DFT results

NiWO(PO4)2 (space group Pnma) by r2SCAN+U -> G 32.6 GPa, E 77.5 GPa, Poisson's ratio σ 0.19, ρ_calc 4.32 g/cm3, bulk modulus B 26.0 GPa, universal elastic anisotropy (A_U) 4.6
La2PdAg (space group No. 11) by DFT-r2SCAN -> G 11.0 GPa, E 31.1 GPa, Poisson's ratio σ 0.41, ρ_calc 7.48 g/cm3, bulk modulus B 57.5 GPa, universal elastic anisotropy (A_U) 1.3
LiNi2Si (space group No. 225) by DFT-r2SCAN -> G 68.9 GPa, E 182 GPa, Poisson's ratio σ 0.32, ρ_calc 6.13 g/cm3, bulk modulus B 166 GPa, universal elastic anisotropy (A_U) 3.4
CaRh6Si4 (space group P-6m2) by DFT-r2SCAN -> G 93.2 GPa, E 243 GPa, Poisson's ratio σ 0.30, ρ_calc 8.08 g/cm3, bulk modulus B 206 GPa, universal elastic anisotropy (A_U) 0.18
ScPdZn (space group No. 63) by DFT-r2SCAN -> G 46.3 GPa, E 122 GPa, Poisson's ratio σ 0.32, ρ_calc 7.04 g/cm3, bulk modulus B 113 GPa, universal elastic anisotropy (A_U) 0.22
Ti2AgZn (space group No. 123) by DFT-r2SCAN -> G 60.1 GPa, E 154 GPa, Poisson's ratio σ 0.28, ρ_calc 6.88 g/cm3, bulk modulus B 116 GPa, universal elastic anisotropy (A_U) 0.87
YCuSnS3 (space group No. 40) by DFT-r2SCAN -> G 23.0 GPa, E 58.7 GPa, Poisson's ratio σ 0.27, ρ_calc 4.61 g/cm3, bulk modulus B 43.2 GPa, universal elastic anisotropy (A_U) 1.2
sanguite (KCuCl3) (space group P21/c) by DFT-r2SCAN -> G 9.9 GPa, E 25.0 GPa, Poisson's ratio σ 0.26, ρ_calc 2.86 g/cm3, bulk modulus B 16.4 GPa, universal elastic anisotropy (A_U) 0.89; vs measured: density = 2.86 g/cm³ (monoclinic)
SrNiAl3 (space group No. 62) by DFT-r2SCAN -> G 46.3 GPa, E 114 GPa, Poisson's ratio σ 0.23, ρ_calc 3.97 g/cm3, bulk modulus B 70.3 GPa, universal elastic anisotropy (A_U) 0.22
La12InSi6 (space group No. 204) by DFT-r2SCAN -> G 15.7 GPa, E 41.7 GPa, Poisson's ratio σ 0.33, ρ_calc 5.48 g/cm3, bulk modulus B 41.0 GPa, universal elastic anisotropy (A_U) 0.92
CaLa2SnN (space group No. 123) by r2SCAN+rVV10 -> G 48.2 GPa, E 118 GPa, Poisson's ratio σ 0.23, ρ_calc 5.90 g/cm3, bulk modulus B 72.3 GPa, universal elastic anisotropy (A_U) 0.15
C13H13AgN4O3S (space group No. 2) by r2SCAN+rVV10 -> G 5.8 GPa, E 15.8 GPa, Poisson's ratio σ 0.35, ρ_calc 1.99 g/cm3, bulk modulus B 15.5 GPa, universal elastic anisotropy (A_U) 4.2
ScMn6Sn2Ge4 (space group No. 191) by DFT-r2SCAN -> G 77.3 GPa, E 187 GPa, Poisson's ratio σ 0.21, ρ_calc 7.50 g/cm3, bulk modulus B 107 GPa, universal elastic anisotropy (A_U) 0.03
Sr2PdCu3As4 (space group No. 115) by DFT-r2SCAN -> G 34.8 GPa, E 91.8 GPa, Poisson's ratio σ 0.32, ρ_calc 6.77 g/cm3, bulk modulus B 85.3 GPa, universal elastic anisotropy (A_U) 0.25
RbRh5S8 (space group No. 12) by DFT-r2SCAN -> G 35.7 GPa, E 92.8 GPa, Poisson's ratio σ 0.30, ρ_calc 5.38 g/cm3, bulk modulus B 71.1 GPa, universal elastic anisotropy (A_U) 0.98
Sr3Mg2As4 (space group No. 12) by r2SCAN+rVV10 -> G 31.4 GPa, E 77.5 GPa, Poisson's ratio σ 0.23, ρ_calc 4.30 g/cm3, bulk modulus B 48.5 GPa, universal elastic anisotropy (A_U) 0.31
Cr3Ni2Rh3 (space group No. 71) by DFT-r2SCAN -> G 108 GPa, E 273 GPa, Poisson's ratio σ 0.27, ρ_calc 9.49 g/cm3, bulk modulus B 196 GPa, universal elastic anisotropy (A_U) 0.76
CuAgAuGa (space group No. 216) by DFT-r2SCAN -> G 19.8 GPa, E 56.4 GPa, Poisson's ratio σ 0.43, ρ_calc 11.9 g/cm3, bulk modulus B 129 GPa, universal elastic anisotropy (A_U) 37
Ca3AgIn3Sn2 (space group No. 189) by DFT-r2SCAN -> G 30.8 GPa, E 76.4 GPa, Poisson's ratio σ 0.24, ρ_calc 5.70 g/cm3, bulk modulus B 49.1 GPa, universal elastic anisotropy (A_U) 0.11
RhIrGa2 (space group No. 123) by DFT-r2SCAN -> G 72.1 GPa, E 196 GPa, Poisson's ratio σ 0.36, ρ_calc 13.2 g/cm3, bulk modulus B 228 GPa, universal elastic anisotropy (A_U) 0.05
Zn2FeIrO6 (space group No. 14) by r2SCAN+U -> G 80.7 GPa, E 214 GPa, Poisson's ratio σ 0.32, ρ_calc 7.79 g/cm3, bulk modulus B 201 GPa, universal elastic anisotropy (A_U) 0.14
B19′ ZrCu martensite by DFT-r2SCAN -> G 37.6 GPa, E 103 GPa, Poisson's ratio σ 0.36, ρ_calc 7.37 g/cm3, bulk modulus B 124 GPa, universal elastic anisotropy (A_U) 2.7; vs measured: ZrCu (amorphous): shear modulus = 31.3 GPa, Young's modulus = 85.3 GPa (293 K), Poisson's ratio = 0.36 (metallic glass), bulk modulus = 101.2 GPa; ZrCu (amorphous, metallic glass): density = 7.33 g/cm³
La6As2TeSe3 (space group No. 12) by r2SCAN+rVV10 -> G 38.5 GPa, E 97.9 GPa, Poisson's ratio σ 0.27, ρ_calc 6.33 g/cm3, bulk modulus B 70.8 GPa, universal elastic anisotropy (A_U) 1.9
Mn2AuSe4 (space group No. 227) by DFT-r2SCAN -> G 14.7 GPa, E 41.3 GPa, Poisson's ratio σ 0.40, ρ_calc 6.71 g/cm3, bulk modulus B 71.0 GPa, universal elastic anisotropy (A_U) 1.7